[HSE06] V_Si near the fully strained Si0.75Ge0.25/Si(001) heterointerface, 2.0 Å from interface 1 into the Si, bonded to 4 Si atoms (remark: one site in one model): net spin magnetic moment in charge state +2 = 0.00 μB, closest Si–Si distance across the vacancy at charge +2 = 3.75 angstrom
[TASK on r2SCAN geometries] Si3Ge (P-4m2) with Sb on 3.12% of the Ge sites (3.8×10²⁰ cm⁻³), ordered alloy, periodic array of neutral dopants, at the undoped r2SCAN lattice, no spin-orbit coupling (remark: not checked against measurements): ratio of doped to pristine band group velocity at the Fermi level, with supercell folding corrected for = 1.01, fraction of spectral weight remaining in the unfolded band at the Fermi surface (FS) = 96 %, fraction of the band's weight on antimony at the Fermi surface = 4.2 %, site-projected band weight at the Fermi surface (replaced atom, before doping) = 1.3 %
[rev-vdW-DF2] *SiF3I → *SiF2I + *F on t-WSi2(112) (tetragonal phase, Si-terminated) (remark: not checked against measurements): reaction energy at infinite separation of the adsorbed species = -1.16 eV
[BEEF-vdW on rescaled rev-vdW-DF2 geometries] H in a subsurface interstitial site of stepped Mo(321), hydrogen overlayer of 14.4 atoms/nm² (8 per cell), most loosely bound atom at its most stable interstitial site within a depth of 2.15 Å, others left adsorbed (remark: the same calculation in rev-vdW-DF2 missed its lab check on pure metals): energy relative to adsorbed H = 0.82 eV